First-principles data

rhombohedral Fe₅NiO₆F₂ in R3̄m by r²SCAN → max. atomic moment 3.54 μ_B, spontaneous magnetization 0.46 T, absolute value of the spin polarization at EF 100 %, E(lowest non-FM order) − E(FM) -152 meV per magnetic atom
FeRuF6 in P21/c by r2SCAN+rVV10 → max. atomic moment 3.95 μ_B, spontaneous magnetization 0.00 T